Calculated properties

At the r²SCAN level, InNbTi in P6_3/mmc, hexagonal shows a real part of the dielectric constant at a wavelength of 633 nm of 1.4 and an optical dielectric constant (imaginary part, 633 nm) of 26. At the r2SCAN+rVV10 level, PPt2Te2 in P6_3/mmc, hexagonal shows a real part of the dielectric constant at a wavelength of 633 nm of -3.6 and an optical dielectric constant (imaginary part, 633 nm) of 23. According to r²SCAN, La2NS in R-3m, rhombohedral has a real part of the dielectric constant at a wavelength of 633 nm of 0.99 and an optical dielectric constant (imaginary part, 633 nm) of 1.1. At the r²SCAN level, AgCa2In in P4/mmm, tetragonal shows a real part of the dielectric constant at a wavelength of 633 nm of -4.4 and an optical dielectric constant (imaginary part, 633 nm) of 7.8. At the r²SCAN level, GaLa2Mg in Cmcm, orthorhombic shows a real part of the dielectric constant at a wavelength of 633 nm of -3.8 and an optical dielectric constant (imaginary part, 633 nm) of 26. At the r²SCAN level, Ag3BaLa2 in P4/mmm, tetragonal shows a real part of the dielectric constant at a wavelength of 633 nm of -0.82 and an optical dielectric constant (imaginary part, 633 nm) of 11. According to r²SCAN, La3Ni4 in Cmcm has a real part of the dielectric constant at a wavelength of 633 nm of 0.98 and an optical dielectric constant (imaginary part, 633 nm) of 25. According to r²SCAN, MnCo3N in Pm-3m has a real part of the dielectric constant at a wavelength of 633 nm of 12 and an optical dielectric constant (imaginary part, 633 nm) of 17. According to r²SCAN, Ca2GeNi3 in P6_3/mmc, hexagonal has a real part of the dielectric constant at a wavelength of 633 nm of -6.0 and an optical dielectric constant (imaginary part, 633 nm) of 14. According to r²SCAN, Hf2InC in R3m has a real part of the dielectric constant at a wavelength of 633 nm of 4.5 and an optical dielectric constant (imaginary part, 633 nm) of 15. At the r²SCAN level, CaGe2IrLa in C2/m, monoclinic shows a real part of the dielectric constant at a wavelength of 633 nm of 2.4 and an optical dielectric constant (imaginary part, 633 nm) of 13. At the r2SCAN+rVV10 level, As2BiSeY4 in P2/m, monoclinic shows a real part of the dielectric constant at a wavelength of 633 nm of 8.5 and an optical dielectric constant (imaginary part, 633 nm) of 6.8. At the r²SCAN level, Cu2IrNi2Zn2 in C2/m, monoclinic shows a real part of the dielectric constant at a wavelength of 633 nm of -10 and an optical dielectric constant (imaginary part, 633 nm) of 24. At the r2SCAN+rVV10 level, F5Hg2Si in Cm, monoclinic shows a real part of the dielectric constant at a wavelength of 633 nm of -0.38 and an optical dielectric constant (imaginary part, 633 nm) of 0.16. At the r²SCAN level, HgIr2O6Pd in Cmmm, orthorhombic shows a real part of the dielectric constant at a wavelength of 633 nm of 11 and an optical dielectric constant (imaginary part, 633 nm) of 6.5. At the r²SCAN level, STlZr3 in Cmcm, orthorhombic shows a real part of the dielectric constant at a wavelength of 633 nm of 1.4 and an optical dielectric constant (imaginary part, 633 nm) of 19. According to r²SCAN, CSbSc3 in Cmmm, orthorhombic has a real part of the dielectric constant at a wavelength of 633 nm of 5.7 and an optical dielectric constant (imaginary part, 633 nm) of 12. According to r²SCAN, Mo3Ta4 in C2/m, monoclinic has a real part of the dielectric constant at a wavelength of 633 nm of -0.04 and an optical dielectric constant (imaginary part, 633 nm) of 24. At the r²SCAN level, Ba4SrPa3O12 in Im-3m shows a real part of the dielectric constant at a wavelength of 633 nm of 4.3 and an optical dielectric constant (imaginary part, 633 nm) of 0.20. At the r²SCAN level, AlAu8 in I4/mmm, tetragonal shows a real part of the dielectric constant at a wavelength of 633 nm of -13 and an optical dielectric constant (imaginary part, 633 nm) of 4.4. According to r²SCAN, N2PdRhSr2 in Pmmm, orthorhombic has a real part of the dielectric constant at a wavelength of 633 nm of 0.58 and an optical dielectric constant (imaginary part, 633 nm) of 3.6. At the r²SCAN level, InZr2 in C2/m, monoclinic shows a real part of the dielectric constant at a wavelength of 633 nm of 5.7 and an optical dielectric constant (imaginary part, 633 nm) of 24. According to r2SCAN+U, La3Mn4O12Sr in Im-3m, cubic has a real part of the dielectric constant at a wavelength of 633 nm of 0.46 and an optical dielectric constant (imaginary part, 633 nm) of 3.5. According to r²SCAN, ScZn2 in P6_3/mmc, hexagonal has a real part of the dielectric constant at a wavelength of 633 nm of -5.8 and an optical dielectric constant (imaginary part, 633 nm) of 14.